Calculated properties

Compound	Symmetry	Case	Theory	Result
Ta5WC6	No. 12	-	HSE06	density of states within about 0.4 eV of the Fermi energy 0.285 states/eV per atom
NbW4AlN6	P3m1	neutral Al-on-W antisite (site 3 of 4), 48-atom cell	r2SCAN	density of states within about 0.4 eV of the Fermi energy 0.468 states/eV per atom
Al5AsSe4	No. 71	-	HSE06	density of states within about 0.4 eV of the Fermi energy 0.292 states/eV per atom
CaY2In9	No. 123	-	HSEsol	density of states within about 0.4 eV of the Fermi energy 0.403 states/eV per atom
Ti2Pd3	Cmcm	(010) surface, 4.7 Å film	r2SCAN	density of states within about 0.4 eV of the Fermi energy 0.922 states/eV per atom
Ni2AuSn4	No. 166	-	HSE06	density of states within about 0.4 eV of the Fermi energy 0.301 states/eV per atom
Sr2IrCu3Ga4	No. 115	point defect Xe_i (q = 0), cell size N_atoms = 30	N12	density of states within about 0.4 eV of the Fermi energy 0.446 states/eV per atom
V2MoAu	No. 123	-	PBEsol	density of states within about 0.4 eV of the Fermi energy 1.070 states/eV per atom
Sr2Ru2As2N	No. 12	point defect Sb_As, sublattice concentration 1/8	LDA	density of states within about 0.4 eV of the Fermi energy 0.512 states/eV per atom
Mo2Ru4CuAl	No. 166	-	HSE06	density of states within about 0.4 eV of the Fermi energy 0.156 states/eV per atom
Ta2W4CN5	No. 156	point defect Vac_N (q = 0) (site 5 of 5), cell size N_atoms = 48	PBEsol	density of states within about 0.4 eV of the Fermi energy 0.380 states/eV per atom
CaNi4O8	No. 166	point defect Sb_Ni (site 2 of 2), sublattice concentration 1/8	BEEF-vdW	density of states within about 0.4 eV of the Fermi energy 0.454 states/eV per atom; degree of spin polarisation around E_F 29.70 %; total spin magnetic moment of the cell 4.871 μ_B; largest local magnetic moment (spin contribution) 1.510 μ_B
Ir3Si	No. 140	point defect Ge_Si, dopant: Ge, 25%	HISS	density of states within about 0.4 eV of the Fermi energy 0.342 states/eV per atom
Sc4Pd2NiZn	No. 166	point defect Cd_Zn, sublattice concentration 1/4	r2SCAN+SOC	density of states within about 0.4 eV of the Fermi energy 0.670 states/eV per atom
TaVMoRu	P4mm	Ti substituting for Mo, 1 in 8	PBEsol	density of states within about 0.4 eV of the Fermi energy 0.662 states/eV per atom
NaCl-type PuSe	-	-	PBEsol	density of states within about 0.4 eV of the Fermi energy 3.022 states/eV per atom; degree of spin polarisation around E_F 90.77 %; largest local magnetic moment (spin contribution) 5.024 μ_B
UPdAu4	No. 216	-	PBEsol	density of states within about 0.4 eV of the Fermi energy 2.643 states/eV per atom
Mo4Al3	No. 139	point defect Vac_Mo (q = 0) (next to 6 Al and 8 Mo), cell size N_atoms = 35	PBEsol	density of states within about 0.4 eV of the Fermi energy 0.601 states/eV per atom
MgRuAs	No. 62	-	r2SCAN+SOC	density of states within about 0.4 eV of the Fermi energy 0.422 states/eV per atom
ordered BiPTe0.25S0.75	No. 6	-	r2SCAN	density of states within about 0.4 eV of the Fermi energy 0.098 states/eV per atom
In4Sn5	No. 139	point defect Vac_In (q = 0), cell size N_atoms = 27	HISS	density of states within about 0.4 eV of the Fermi energy 0.407 states/eV per atom
WPd12In3	P4/mmm	neutral Pd vacancy (site 5 of 5), 32-atom cell	r2SCAN+rVV10	density of states within about 0.4 eV of the Fermi energy 0.446 states/eV per atom
ordered Ge1.5Si1.5C2	No. 5	point defect Sb_Si (site 3 of 3), sublattice concentration 1/15	LDA	density of states within about 0.4 eV of the Fermi energy 0.115 states/eV per atom
Zr2TiVTe8	No. 12	-	v2-sregTM	density of states within about 0.4 eV of the Fermi energy 0.450 states/eV per atom; degree of spin polarisation around E_F 35.17 %; largest local magnetic moment (spin contribution) 1.533 μ_B